Computed values

We ran PBEsol on MoZrO₄ (space group Cmmm) and found that its net moment is 0.33 μB/atom.
When H₂MnOCl₂(100) (space group Pnma) (4.4 Å thick) is calculated with HSE12, the net moment is 0.83 μB/atom.
We ran r²SCAN on perovskite calcium ruthenium trioxide(001) (7.9 Å thick) and found that its net moment is 0.40 μB/atom.
When VTa₂O₆(010) (space group C2/m) (5.6 Å thick) is calculated with HSE06 (remark: doubtful: two programs disagree under PBEsol), the net moment is 0.33 μB/atom.